DFT results

Calculations on Bi2RuAlO6 (R-3, #148) with revTPSS (remark: doubtful: it includes the strain energy of another functional's geometry) yield a formation energy from the elements of -1.53 eV per atom.